DFT results

| Formula | Space group | Method | Net magnetic moment [μB/atom] |
|---|---|---|---|
| SnCoLi2S4 | I-42m | GGA-PBEsol | 0.4 |